Compound & System & Theory & ΔE_mix vs. isostructural 2D MnPtS4 and 2D MnPtSe4 [meV/atom] \\
\hline
MnPtSe2S2 & atomically thin sheet & MACE-MPA-0 (machine-learned potential) & -7.347 \\